DFT results

- monoclinic ordered Mg₀.₂₅Cd₀.₆₂₅Zn₀.₁₂₅S (Cm), neutral zinc-on-cadmium antisite defect (site 1 of 5), 32-atom cell, from the pure elements: DFT (r2SCAN) formation energy E_f -0.20 eV